Q: What does DFT-r2SCAN give for interstitial-O-containing asymmetric Σ27 GB in bcc W, planes (1 -4 1)/(-11 -4 5), misorientation angle 35.4° (position 12 in the MLIP stability order of 88 sites (most stable = 1), coverage of 0.78 solute atoms per nm²)?
A: The d_min(O-W) is 2.06 Å, the Bader-analysis charge state of the oxygen solute (negative = electrons gained) is -1.28 e and the Voronoi cell volume of the O solute is 11.2 Å3.

Q: What does rev-vdW-DF2//r2SCAN+rVV10 give for I-covered Al(111) at a coverage of 10.9 I atoms/nm², starting from the clean surface (lateral cell area of 0.83 nm²) (remark: a rebuilt layer, which a real surface needn't reach; r2SCAN+rVV10 missed its lab check on level shifts)?
A: The electronic work function is 5.47 eV and the change in work function from the unmodified surface is 1.23 eV.

Q: What does r2SCAN+rVV10 give for a free-standing (100) film of 3 cation layers cut from body-centred tetragonal (P42/mnm) AlN (indices in the a, b, c = 5.3, 5.3, 3.1 Å setting, adsorbate-free) (remark: this method missed its lab check)?
A: The cation interlayer relaxation Δd_1,2 vs. bulk (counted from the surface inward, top and bottom averaged) is -7.2 %.

Task: estimate the r2SCAN on an unrelaxed geometry taken from a crystal result for gaseous Nb(C9H20N3)(NMe2)4 (C9H20N3 has SMILES CCN=C([N-]C(C)(C)C)N(C)C) (from the crystal with space group P21/c, 4 formula units per primitive cell, hypothetical packing copied from the Ta analogue).
Answer: energy of the S = 1 state relative to the S = 0 state 216 kJ/mol

Task: estimate the DFT-r2SCAN result for brittle cleavage parallel to the (311) crystallographic plane of titanium mononitride (Fm-3m, cubic) (interlayer spacing 0.64 Å at the cut, N termination on one face and Ti on the other).
Answer: broken-bond density 33.7 per nm² and constrained (uniaxial-strain) modulus M normal to the plane 588 GPa

Task: estimate the LAK on r2SCAN geometries result for an O atom (bonded to 3 Ga; 3.62 Å from the defect) at an O vacancy (charge 0; the missing O was bonded to 3 Ga; nearest metals Ga at 1.6 Å, Ga at 1.6 Å, Ga at 3.0 Å, Ga at 3.1 Å and Ga at 3.8 Å) in amorphous-phase Ga2O3 (remark: such values missed their lab check; a learned potential made the glass).
Answer: ¹⁷O C_Q 3.81 MHz

Q: What does dielectric-dependent r2SCAN hybrid on r2SCAN geometries give for the 90-degree Shockley partial in aluminium antimonide (F-43m, cubic) (Burgers vector 1/6⟨112⟩, line along ⟨110⟩, glide plane (111), core structure: glide set, with the double-period reconstruction, dipole array with cores 21 Å apart) (remark: not checked against measurements)?
A: The total energy per unit length of dislocation line, E_core + E_el + E_SF, Al/Sb core average is 0.475 eV/Å.

Q: What does RPBE//r2SCAN+rVV10 give for the reaction SiH4(g) + H* → SiH3* + H2(g) (exchange with a surface group; the molecule's Si atom gives one of its own H atoms to the leaving group, and takes the surface's) at a surface Si atom at a step's edge on hydrogen-covered silicon (001)-2×1 surface containing nonrebonded SB steps (4.73 nm² slab cell) (remark: not checked against measurements; a lower path may exist)?
A: The E_a (relative to the adsorbed state) is 2.24 eV, the apparent barrier referenced to separated reactants is 2.38 eV, the E_a,rev (from adsorbed products) is 2.06 eV and the overall energy barrier including desorption (largest rise from any state to a later one) is 2.38 eV.

Q: What does scalar-relativistic CCSD(T) give for a single gas-phase pair of neutral He atoms (lowest electronic state found, relative to the separated-atom limit) (remark: the same calculation in r2SCAN missed its lab check on noble gases' repulsion below 80 eV)?
A: The pair potential V(r) at r = 0.25 Å is 88.43 eV, the pair potential V(r) at r = 0.3 Å is 65.58 eV, the pair potential V(r) at r = 0.35 Å is 51.36 eV, the pair potential V(r) at r = 0.45 Å is 33.55 eV, the pair potential V(r) at r = 0.5 Å is 27.64 eV and the pair potential V(r) at r = 0.6 Å is 18.96 eV.

Task: estimate the DFT-r2SCAN result for a Ga atom (bonded to 4 O at 1.80 to 1.89 Å) in Ga-Zn-O in the amorphous phase (Ga:Zn at. ratio 5:1) (sample 1, generated by quenching, no defect introduced) (remark: such values missed their lab check; a learned potential made the glass).
Answer: ⁷¹Ga quadrupole coupling constant (C_Q) 9.3 MHz and electric field gradient asymmetry parameter 0.25

Task: estimate the RPBE//rev-vdW-DF2 result for the reaction W((CH3)3CN)2(N(CH3)2)2(g) + 2 SiHCl3(g) + 3 H2(g) → WSi2(s) + 2 CH3C(CH2)CH3(g) + 2 CH3NCH2(g) + 6 HCl(g) + 2 NH3(g) (remark: this method missed its lab check, putting depositions too far uphill).
Answer: reaction energy without zero-point or thermal corrections 4.74 eV, Gibbs free energy change at 200 °C for gaseous reactants and products each at 1 bar 0.11 eV, Gibbs free energy change at 300 °C for gaseous reactants and products each at 1 bar -0.81 eV and Gibbs free energy change at 400 °C for gaseous reactants and products each at 1 bar -1.73 eV

Q: What does HSE06 (partly with r2SCAN force constants) + T-matrix and Boltzmann transport give for W on Al's site in alpha-Al2O3 (R-3c) (neutral, 3 unpaired electrons, 1e20 defects/cm³, averaged over directions) (remark: the same calculation in r2SCAN missed its lab check; leaves out scattering by the defect's spin or reorientation; may not be converged in the phonon mesh)?
A: The lattice thermal conductivity κ_L at 300 K for a boundary mean free path of 20 nm is 10.4 W/m·K, the lattice thermal conductivity κ_L at 300 K for a boundary mean free path of 100 nm is 15.1 W/m·K and the lattice thermal conductivity κ_L at 300 K for a boundary mean free path of 1000 nm is 20.6 W/m·K.

Task: estimate the ωB97M-V//r2SCAN+rVV10 result for bis(ethylcyclopentadienyl)ruthenium adsorbed on a full inhibitor layer of ethanol (bound by EtOH + OH* → C2H5O* + H2O; 4.5 per nm²) on monoclinic ZrO2(-111), hydroxylated (4.5 bridging OH per nm²) (lateral cell area: 1.33 nm²) (remark: not checked against measurements).
Answer: E_ads of the molecule (negative = bound) -0.87 eV

Q: What does DFT-r2SCAN give for the P_i defect in hexagonal lanthanum(III) oxide (at the lowest point of the migration energy curve) (remark: not checked against measurements)?
A: The lowest of the three principal elastic dipole components, charge -1, Fermi level pinned to the VBM (positive = lattice dilation) is 18.2 eV, the intermediate principal value of the elastic dipole tensor (positive = expansive) for charge state -1, Fermi level at the VBM is 26.0 eV and the P_1 in the -1 charge state for E_F = E_v (elastic dipole principal values ordered P_1 ≥ P_2 ≥ P_3, positive for dilatation of the crystal) is 26.0 eV.

Task: estimate the r2SCAN+rVV10 result for the reaction AsH3(g) → AsH2* + H* (dissociative adsorption) at the two atoms of one dimer (bare As and bare As) on clean GaAs(001) with the β2(2×4) reconstruction (for a top dimer in a 2.55 nm² periodic cell) (remark: not checked against measurements).
Answer: reaction energy relative to the separated reactants 1.28 eV

Q: What does r2SCAN ΔSCF give for the Pt_i defect in beta-trisilicon tetranitride (charge 0, atom: N with 3 Si at 1.76 to 1.77 Å and 1 Pt at 2.37 Å, 2.4 Å from the defect) (remark: such values missed their lab check)?
A: The ΔE_B(N 1s) relative to the same site in the perfect lattice is 0.35 eV, the ΔE_B(N 1s) relative to the perfect-crystal N site average is 0.45 eV, the initial-state N 1s binding-energy shift with respect to the corresponding site in the pristine crystal is 0.77 eV and the final-state contribution to the N 1s core-level shift relative to the same site in the perfect crystal is -0.42 eV.

Q: What does PBE0-D3(BJ)//ωB97X-D3(BJ) give for the gas-phase DEA reaction TiH2F + e⁻ → TiH2 + F⁻ (remark: not checked against measurements)?
A: The 0 K thermochemical threshold energy is 2.94 eV.

Task: estimate the r2SCAN+rVV10 result for wurtzite GaN with Mg on 4.17% of the cation sites and O on 4.17% of the anion sites (fully relaxed Ga46Mg2N46O2 supercell, one special quasi-random structure) (remark: this method missed its lab check).
Answer: ε_∞ perpendicular to c 5.29 and ε_zz^∞ (z ∥ c) 5.44

Task: estimate the RPBE on rescaled r2SCAN geometries result for a free-standing [111] nanowire (d = 0.85 nm) of copper (Fm-3m, cubic) (periodic cell containing 31 atoms).
Answer: electronic density of states at the Fermi energy, N(E_F) 0.466 states/(eV atom)

Q: What does RPBE + harmonic transition-state theory on rescaled r2SCAN geometries and vibrations give for migration of the B interstitial in trinickel aluminide (Pm-3m, cubic) (remark: not checked against measurements; run without spin, though r2SCAN would give the crystal moments)?
A: The log10 of the diffusion coefficient in m²/s at 100 °C is -36.4, the log10 of the diffusion coefficient in m²/s at 400 °C is -22.6, the log10 of the diffusion coefficient in m²/s at 800 °C is -16.1, the activation energy for diffusion from the Arrhenius slope at 400 °C is 2.30 eV and the common logarithm of the diffusion frequency factor D₀ in m²/s at 400 °C is -5.3.

Task: estimate the DFT-HSE06 result for N occupying the oxygen site in amorphous 1:3:2 In-Ga-Zn oxide (O site with Ga–O = 1.87 Å and In–O = 2.07, 2.07 Å before defect formation) (remark: a learned potential made the glass; not checked against measurements, and a related check on crystals missed; one site in one model).
Answer: reaction energy for filling the oxygen vacancy with ½N2 (charge state 0 → -1, Fermi level at the CBM, negative if favorable) 0.87 eV and reaction energy for filling the oxygen vacancy with ½N2 (charge state +2 → -1, Fermi level at the CBM, negative if favorable) -0.68 eV

Q: What does DFT-r2SCAN give for F_O in amorphous In-Ga oxide (In:Ga = 1:1) (at an O site with original bond lengths of 1.88 and 1.90 Å (Ga–O) and 2.18 Å (In–O), E_F at the CBM, relative to ½F2 and ½O2) (remark: a learned potential made the glass; not checked against measurements; one site in one model; may include the glass's own relaxation)?
A: The formation energy of the defect in the +1 charge state is -0.48 eV and the formation energy of the defect in the -1 charge state is 1.03 eV.

Task: estimate the HSE06+rVV10 on r2SCAN+rVV10 geometries result for one K atom on a free-standing trigonal-prismatic (1H) MoSe2 monolayer missing one Se atom from its upper face (remark: the same calculation in r2SCAN+rVV10 missed its lab check).
Answer: binding energy at the most stable site, relative to the free atom (positive = bound) 2.89 eV, ΔE_TS for atom permeation, referenced to the gas-phase atom 4.62 eV, most favorable site energy, adatom on the perfect sheet as reference -1.31 eV and energy difference between the penetration transition state and an adatom on the pristine sheet, positive if the transition state is higher 6.20 eV

Task: estimate the ωB97X-D3(BJ) result for gaseous BMe(NEtMe)⁺ (singlet, cation of: (ethylmethylamido)(methyl)boron).
Answer: zero-point energy correction 4.138 eV